Simulation summary

crystal & symmetry & functional & result \\
\hline
Li2MnS2 & Ibam & r²SCAN & average Bader volume of Li 3.9 Å^3; average Bader volume of Mn 13.2 Å^3; average Bader volume of S 33.1 Å^3 \\
rhombohedral TcCe$_{7}$Br$_{12}$ & R-3 & r2SCAN+U & average Bader volume of Ce 23.7 Å^3; average Bader volume of Tc 33.9 Å^3; average Bader volume of Br 42.5 Å^3 \\